| formula | functional | remark | E_f (vs. NH₃(g), H₂(g)) [eV] |
|---|---|---|---|
| NH₂NH adsorbate on Ru(0001) | rev-vdW-DF2 | this method missed its lab check | 0.04 |